Task: estimate the r2SCAN+rVV10 result for an inhibitor layer of butanoic acid (bound by nPrCOOH → C4H7O* + O* + ½ H2) on bare W(110) (1.48 nm² cell) (remark: this method missed its lab check on layers' densities and losses; the first product reacted further).
Answer: saturation coverage θ$_{sat}$ (filled until no sites remain or further molecules gain over 1.9 eV less than the first) 4.0 molecules per nm²

Task: estimate the HSE06-D3(BJ)//r2SCAN+rVV10 result for an inhibitor layer of hexafluoroacetylacetone (enol) (bound by Hhfac + OH* → C5HO2F6* + H2O) on non-crystalline HfO$_{2}$ with 6.7 surface OH groups per square nanometer (1.19 nm² periodic slab model) (remark: r2SCAN+rVV10 missed its lab check on layers' densities and losses; one patch of a glass that a learned potential made).
Answer: saturation coverage θ$_{sat}$ (filled until no sites remain or further molecules gain over 0.6 eV less than the first) 2.5 molecules per nm²

Q: What does optB88-vdW//r2SCAN+rVV10 give for an inhibitor layer of (3-aminopropyl)triethoxysilane (bound by APTES + H* → SiC7H18NO2* + C2H6O) on methylated amorphous SiO$_{2}$ with 2.8 Si-CH$_{3}$/nm² and 1.4 OH/nm² (model of SiOCH) (1.45 nm² periodic slab model) (remark: r2SCAN+rVV10 missed its lab check on layers' densities and losses; another form might fill its gaps; one patch of a glass that a learned potential made; the slab may have a lower form; this layer may not form)?
A: The saturation coverage θ$_{sat}$ (filled until no sites remain or further molecules gain over 0.6 eV less than the first) is 0.7 molecules per nm².

Q: What does RPBE//r2SCAN+rVV10 give for an inhibitor layer of hexanethiol (bound by HexSH → C6H13* + S* + ½ H2) on pristine Mo(110) (1.54 nm² periodic slab model) (remark: r2SCAN+rVV10 missed its lab check on layers' densities and losses; the first product reacted further; this form may be reached only by further steps)?
A: The saturation coverage θ$_{sat}$ (filled until no sites remain or further molecules gain over 1.6 eV less than the first) is 3.3 molecules per nm².

Task: estimate the ωB97M-V//r2SCAN+rVV10 result for an inhibitor layer of trimethoxy(phenyl)silane (bound by SiPh(OMe)3 + H* → SiC8H11O2* + CH4O) on non-crystalline Al$_{2}$O$_{3}$ with 7.2 surface OH groups per square nanometer (1.11 nm² periodic slab model) (remark: r2SCAN+rVV10 missed its lab check on layers' densities and losses; one patch of a glass that a learned potential made; sensitive to the site; the full layer is bonded otherwise than a lone molecule; the slab has a lower form).
Answer: saturation coverage θ$_{sat}$ (filled until no sites remain or further molecules gain over 1.2 eV less than the first) 2.7 molecules per nm²

Q: What does RPBE//r2SCAN+rVV10 give for an inhibitor layer of bis(dimethylamino)dimethylsilane (bound by SiMe2(NMe2)2 → SiC6H17N2* + ½ H2) on pristine Cu(111) (1.48 nm² periodic slab model) (remark: r2SCAN+rVV10 missed its lab check on layers' densities and losses; the full layer is unfavourable at 200 °C and 100 Pa; this layer may not form)?
A: The saturation coverage θ$_{sat}$ (filled until no sites remain or further molecules gain over 0.5 eV less than the first) is 2.7 molecules per nm².

Q: What does ωB97M-V//r2SCAN+rVV10 give for an inhibitor layer of chlorotrimethylsilane (bound by SiMe3Cl + H* → SiC3H9* + HCl) on amorphous Si3N4 with 4.3 NH2 and 4.3 NH per nm² (1.16 nm² cell) (remark: r2SCAN+rVV10 missed its lab check on layers' densities and losses; one patch of a glass that a learned potential made; the full layer is unfavourable at 200 °C and 100 Pa; the slab has a lower form; this layer may not form)?
A: The saturation coverage θ$_{sat}$ (filled until no sites remain or further molecules gain over 0.5 eV less than the first) is 2.6 molecules per nm².

Q: What does RPBE//r2SCAN+rVV10 give for an inhibitor layer of iodoethane (bound by EtI → C2H4* + I* + ½ H2) on pristine Ru(0001) (1.57 nm² periodic slab model) (remark: r2SCAN+rVV10 missed its lab check on layers' densities and losses; the first product reacted further)?
A: The saturation coverage θ$_{sat}$ (filled until no sites remain or further molecules gain over 1.9 eV less than the first) is 2.5 molecules per nm².

Task: estimate the rev-vdW-DF2//r2SCAN+rVV10 result for an inhibitor layer of trimethoxy(propyl)silane (bound by Si(nPr)(OMe)3 → SiC5H13O2* + CH3O*) on bare TiN(100) (1.78 nm² cell) (remark: r2SCAN+rVV10 missed its lab check on layers' densities and losses; its electronic state is in doubt).
Answer: saturation coverage θ$_{sat}$ (filled until no sites remain or further molecules gain over 0.5 eV less than the first) 1.7 molecules per nm²

Q: What does ωB97M-V//r2SCAN+rVV10 give for an inhibitor layer of (dimethylamino)trimethylsilane (bound by SiMe3(NMe2) + H* → SiC3H9* + C2H7N) on amorphous Si$_{2}$N$_{2}$O (1.7 NH$_{2}$/nm², 3.4 OH/nm², 3.4 NH/nm²) (1.18 nm² periodic slab model) (remark: r2SCAN+rVV10 missed its lab check on layers' densities and losses; one patch of a glass that a learned potential made; the slab has a lower form)?
A: The saturation coverage θ$_{sat}$ (filled until no sites remain or further molecules gain over 0.6 eV less than the first) is 2.5 molecules per nm².

Task: estimate the r2SCAN+rVV10 result for an inhibitor layer of 3-hexyne (bound by hexyne + H* → C6H11*) on Si(100)-2×1:H, with a single H on every dimer atom (1.18 nm² periodic slab model) (remark: this method missed its lab check on layers' densities and losses; this layer may not form).
Answer: saturation coverage θ$_{sat}$ (filled until no sites remain or further molecules gain over 0.5 eV less than the first) 3.4 molecules per nm²

Task: estimate the rev-vdW-DF2//r2SCAN+rVV10 result for an inhibitor layer of pyridine (bound by pyridine + H* → C5H6N*) on amorphous TiO2 with 4.1 OH per nm² (1.46 nm² cell) (remark: r2SCAN+rVV10 missed its lab check on layers' densities and losses; one more molecule would fit; one patch of a glass that a learned potential made).
Answer: saturation coverage θ$_{sat}$ (filled until no sites remain or further molecules gain over 0.5 eV less than the first) 1.4 molecules per nm²

Task: estimate the r2SCAN+rVV10 result for an inhibitor layer of (dimethylamino)trimethylsilane (bound by SiMe3(NMe2) + H* → SiC3H9* + C2H7N) on w-CoO(0001) with a bridging OH density of 5.7 × 10¹⁴ cm⁻² (Co native oxide model) (1.40 nm² periodic slab model) (remark: this method missed its lab check on layers' densities and losses; this layer may not form).
Answer: saturation coverage θ$_{sat}$ (filled until no sites remain or further molecules gain over 0.5 eV less than the first) 2.8 molecules per nm²

Task: estimate the ωB97M-V//r2SCAN+rVV10 result for an inhibitor layer of 3-hexyne (bound by hexyne + H* → C6H11*) on hydroxylated m-ZrO$_{2}$($\bar{1}$11) with 4.5 bridging OH/nm² (1.33 nm² periodic slab model) (remark: r2SCAN+rVV10 missed its lab check on layers' densities and losses; sensitive to the site; this layer may not form).
Answer: saturation coverage θ$_{sat}$ (filled until no sites remain or further molecules gain over 0.5 eV less than the first) 3.0 molecules per nm²